First-principles data

Task: estimate the a learned potential, harmonic, on a structure that the potential relaxed and DFT didn't result for Ag$_{3}$S$_{4}$Ta [No. 31].
Answer: minimum optical mode frequency at Γ from a machine-learning force field (MLFF, imaginary modes negative) 12 cm-1, highest Γ-point phonon frequency without LO-TO splitting (machine-learning potential) 432 cm-1, MLIP-predicted frequency of the softest cell-doubling mode (negative for an unstable mode) -4 cm-1 and upper limit of the phonon spectrum predicted by an ML potential 444 cm-1

Q: What does a learned potential, harmonic, on a structure that the potential relaxed and DFT didn't give for CaLi$_{2}$Sn$_{2}$Te$_{4}$ [No. 166] (element: Sn)?
A: The minimum optical mode frequency at Γ from a machine-learning force field (MLFF, imaginary modes negative) is 36 cm-1, the highest Γ-point phonon frequency without LO-TO splitting (machine-learning potential) is 307 cm-1, the MLIP-predicted frequency of the softest cell-doubling mode (negative for an unstable mode) is 21 cm-1, the frequency of the most unstable phonon mode with a machine-learned interatomic potential (negative, or 0 if all modes are stable) is 0 cm-1, the upper limit of the phonon spectrum predicted by an ML potential is 334 cm-1 and the first moment of the normalised phonon DOS from a machine-learned potential is 135 cm-1.

Q: What does a learned potential, harmonic, on a structure that the potential relaxed and DFT didn't give for La2YTa3O12 [C2/c]?
A: The minimum optical mode frequency at Γ from a machine-learning force field (MLFF, imaginary modes negative) is 74 cm-1, the highest Γ-point phonon frequency without LO-TO splitting (machine-learning potential) is 827 cm-1, the MLIP-predicted frequency of the softest cell-doubling mode (negative for an unstable mode) is 51 cm-1, the upper limit of the phonon spectrum predicted by an ML potential is 852 cm-1 and the edge ratio ν$_{high}$/ν$_{low}$ of the lowest-lying vibrational band gap predicted by an ML potential (1 for a gapless spectrum) is 1.01.

Task: estimate the a learned potential, harmonic, on a structure that the potential relaxed and DFT didn't result for BNSO3F4 [P-1].
Answer: minimum optical mode frequency at Γ from a machine-learning force field (MLFF, imaginary modes negative) 24 cm-1, highest Γ-point phonon frequency without LO-TO splitting (machine-learning potential) 2400 cm-1, MLIP-predicted frequency of the softest cell-doubling mode (negative for an unstable mode) 7 cm-1, frequency of the most unstable phonon mode with a machine-learned interatomic potential (negative, or 0 if all modes are stable) 0 cm-1, upper limit of the phonon spectrum predicted by an ML potential 2402 cm-1 and first moment of the normalised phonon DOS from a machine-learned potential 458 cm-1

Task: estimate the a learned potential, harmonic, on a structure that the potential relaxed and DFT didn't result for BHf$_{2}$Te [No. 194].
Answer: minimum optical mode frequency at Γ from a machine-learning force field (MLFF, imaginary modes negative) 69 cm-1, highest Γ-point phonon frequency without LO-TO splitting (machine-learning potential) 540 cm-1, MLIP-predicted frequency of the softest cell-doubling mode (negative for an unstable mode) 41 cm-1, frequency of the most unstable phonon mode with a machine-learned interatomic potential (negative, or 0 if all modes are stable) 0 cm-1, upper limit of the phonon spectrum predicted by an ML potential 590 cm-1 and first moment of the normalised phonon DOS from a machine-learned potential 234 cm-1

Task: estimate the a learned potential, harmonic, on a structure that the potential relaxed and DFT didn't result for Ag$_{6}$Li$_{5}$Mg$_{2}$Nb$_{5}$Sn$_{2}$ [No. 123].
Answer: minimum optical mode frequency at Γ from a machine-learning force field (MLFF, imaginary modes negative) 22 cm-1, highest Γ-point phonon frequency without LO-TO splitting (machine-learning potential) 369 cm-1, MLIP-predicted frequency of the softest cell-doubling mode (negative for an unstable mode) -15 cm-1, frequency of the most unstable phonon mode with a machine-learned interatomic potential (negative, or 0 if all modes are stable) -15 cm-1 and upper limit of the phonon spectrum predicted by an ML potential 379 cm-1

Q: What does a learned potential, harmonic, on a structure that the potential relaxed and DFT didn't give for CaSnF4 [P4/nmm]?
A: The minimum optical mode frequency at Γ from a machine-learning force field (MLFF, imaginary modes negative) is 81 cm-1, the highest Γ-point phonon frequency without LO-TO splitting (machine-learning potential) is 453 cm-1, the MLIP-predicted frequency of the softest cell-doubling mode (negative for an unstable mode) is -28 cm-1, the frequency of the most unstable phonon mode with a machine-learned interatomic potential (negative, or 0 if all modes are stable) is -28 cm-1 and the upper limit of the phonon spectrum predicted by an ML potential is 500 cm-1.

Task: estimate the a learned potential, harmonic, on a structure that the potential relaxed and DFT didn't result for Ga$_{4}$La$_{3}$O$_{12}$Y [No. 155].
Answer: minimum optical mode frequency at Γ from a machine-learning force field (MLFF, imaginary modes negative) -59 cm-1, highest Γ-point phonon frequency without LO-TO splitting (machine-learning potential) 749 cm-1, MLIP-predicted frequency of the softest cell-doubling mode (negative for an unstable mode) -41 cm-1, frequency of the most unstable phonon mode with a machine-learned interatomic potential (negative, or 0 if all modes are stable) -59 cm-1 and upper limit of the phonon spectrum predicted by an ML potential 750 cm-1

Q: What does a learned potential, harmonic, on a structure that the potential relaxed and DFT didn't give for Ga$_{2}$O$_{5}$Ti [No. 15]?
A: The minimum optical mode frequency at Γ from a machine-learning force field (MLFF, imaginary modes negative) is 90 cm-1, the highest Γ-point phonon frequency without LO-TO splitting (machine-learning potential) is 793 cm-1, the MLIP-predicted frequency of the softest cell-doubling mode (negative for an unstable mode) is 62 cm-1, the frequency of the most unstable phonon mode with a machine-learned interatomic potential (negative, or 0 if all modes are stable) is 0 cm-1, the upper limit of the phonon spectrum predicted by an ML potential is 884 cm-1 and the first moment of the normalised phonon DOS from a machine-learned potential is 392 cm-1.

Task: estimate the a learned potential, harmonic, on a structure that the potential relaxed and DFT didn't result for BiMgAlS4 [P4/nnc].
Answer: minimum optical mode frequency at Γ from a machine-learning force field (MLFF, imaginary modes negative) 27 cm-1, highest Γ-point phonon frequency without LO-TO splitting (machine-learning potential) 481 cm-1, MLIP-predicted frequency of the softest cell-doubling mode (negative for an unstable mode) 16 cm-1, frequency of the most unstable phonon mode with a machine-learned interatomic potential (negative, or 0 if all modes are stable) 0 cm-1, upper limit of the phonon spectrum predicted by an ML potential 481 cm-1 and first moment of the normalised phonon DOS from a machine-learned potential 228 cm-1

Task: estimate the a learned potential, harmonic, on a structure that the potential relaxed and DFT didn't result for CuNb2O6 [P21/c] (element: Cu).
Answer: minimum optical mode frequency at Γ from a machine-learning force field (MLFF, imaginary modes negative) 95 cm-1, highest Γ-point phonon frequency without LO-TO splitting (machine-learning potential) 907 cm-1, MLIP-predicted frequency of the softest cell-doubling mode (negative for an unstable mode) 59 cm-1, frequency of the most unstable phonon mode with a machine-learned interatomic potential (negative, or 0 if all modes are stable) 0 cm-1, upper limit of the phonon spectrum predicted by an ML potential 916 cm-1 and first moment of the normalised phonon DOS from a machine-learned potential 371 cm-1

Q: What does a learned potential, harmonic, on a structure that the potential relaxed and DFT didn't give for orthorhombic LaO$_{3}$Y [No. 62]?
A: The minimum optical mode frequency at Γ from a machine-learning force field (MLFF, imaginary modes negative) is 73 cm-1, the highest Γ-point phonon frequency without LO-TO splitting (machine-learning potential) is 621 cm-1, the MLIP-predicted frequency of the softest cell-doubling mode (negative for an unstable mode) is -6 cm-1 and the upper limit of the phonon spectrum predicted by an ML potential is 621 cm-1.

Task: estimate the a learned potential, harmonic, on a structure that the potential relaxed and DFT didn't result for CaH$_{4}$Pd$_{3}$ [No. 55].
Answer: minimum optical mode frequency at Γ from a machine-learning force field (MLFF, imaginary modes negative) -261 cm-1, highest Γ-point phonon frequency without LO-TO splitting (machine-learning potential) 1523 cm-1, MLIP-predicted frequency of the softest cell-doubling mode (negative for an unstable mode) -298 cm-1, frequency of the most unstable phonon mode with a machine-learned interatomic potential (negative, or 0 if all modes are stable) -298 cm-1 and upper limit of the phonon spectrum predicted by an ML potential 1531 cm-1

Task: estimate the a learned potential, harmonic, on a structure that the potential relaxed and DFT didn't result for AuGa$_{5}$YZn [No. 99] (element: Y).
Answer: minimum optical mode frequency at Γ from a machine-learning force field (MLFF, imaginary modes negative) 38 cm-1, highest Γ-point phonon frequency without LO-TO splitting (machine-learning potential) 269 cm-1, MLIP-predicted frequency of the softest cell-doubling mode (negative for an unstable mode) -16 cm-1, frequency of the most unstable phonon mode with a machine-learned interatomic potential (negative, or 0 if all modes are stable) -16 cm-1 and upper limit of the phonon spectrum predicted by an ML potential 276 cm-1

Q: What does a learned potential, harmonic, on a structure that the potential relaxed and DFT didn't give for CuMo$_{2}$O$_{7}$ [No. 2]?
A: The minimum optical mode frequency at Γ from a machine-learning force field (MLFF, imaginary modes negative) is 63 cm-1, the highest Γ-point phonon frequency without LO-TO splitting (machine-learning potential) is 1005 cm-1, the MLIP-predicted frequency of the softest cell-doubling mode (negative for an unstable mode) is 25 cm-1, the frequency of the most unstable phonon mode with a machine-learned interatomic potential (negative, or 0 if all modes are stable) is 0 cm-1, the upper limit of the phonon spectrum predicted by an ML potential is 1013 cm-1 and the first moment of the normalised phonon DOS from a machine-learned potential is 393 cm-1.

Q: What does a learned potential, harmonic, on a structure that the potential relaxed and DFT didn't give for H$_{4}$O$_{3}$Zn [No. 159]?
A: The minimum optical mode frequency at Γ from a machine-learning force field (MLFF, imaginary modes negative) is 41 cm-1, the highest Γ-point phonon frequency without LO-TO splitting (machine-learning potential) is 3759 cm-1, the MLIP-predicted frequency of the softest cell-doubling mode (negative for an unstable mode) is 26 cm-1, the frequency of the most unstable phonon mode with a machine-learned interatomic potential (negative, or 0 if all modes are stable) is 0 cm-1, the upper limit of the phonon spectrum predicted by an ML potential is 3761 cm-1 and the first moment of the normalised phonon DOS from a machine-learned potential is 1033 cm-1.